harmonic transition-state theory on r2SCAN+rVV10//rev-vdW-DF2 gives the decomposition of surface-bound CH2C(O)CHC(CH2)O to surface-bound CH2C(O)CHC(CH)O and hydrogen adatom on Mo(111) (remark: the same calculation in rev-vdW-DF2 missed its lab check on barriers) a log10(k1/s⁻¹), forward step, T = 200 °C of 3.5, a log10(k1/s⁻¹), forward step, T = 300 °C of 5.1, a log10(k1/s⁻¹), forward step, T = 400 °C of 6.3 and a log₁₀(k_−1/s⁻¹), reverse step, per site with θ = 1 for each reacting adsorbate, T = 300 °C of 4.0.

harmonic transition-state theory on r2SCAN+rVV10//rev-vdW-DF2 gives the reaction Ru(CH2CHCH2)2* + O* → Ru(CH2CHCH2)(CH2CHCH)* + OH* on Ru(0001) (remark: the same calculation in rev-vdW-DF2 missed its lab check on barriers; a lower path, on which other bonds change too, may exist; the barrier may be far too high, as the path may not begin at the reactant's lowest pose) a log10 of the forward rate constant in s⁻¹ at 200 °C, per site at unit coverages of -5.3, a log10 of the forward rate constant in s⁻¹ at 300 °C, per site at unit coverages of -1.9, a log10 of the forward rate constant in s⁻¹ at 400 °C, per site at unit coverages of 0.4 and a log₁₀(k_−1/s⁻¹), reverse step, per site with θ = 1 for each reacting adsorbate, T = 300 °C of -0.5.

harmonic transition-state theory on r2SCAN+rVV10//rev-vdW-DF2 predicts that the reaction CH2C(O)CHCCHCH* + O* → CH2C(O)CHCCHC* + OH* on Rh(111) (remark: the same calculation in rev-vdW-DF2 missed its lab check on barriers; the slab's lower magnetic state isn't used) has a log10 of the forward rate constant in s⁻¹ at 200 °C, per site at unit coverages of -2.7, a log10 of the forward rate constant in s⁻¹ at 300 °C, per site at unit coverages of 0.1, a log10 of the forward rate constant in s⁻¹ at 400 °C, per site at unit coverages of 2.1 and a log₁₀(k_−1/s⁻¹), reverse step, per site with θ = 1 for each reacting adsorbate, T = 300 °C of 2.1.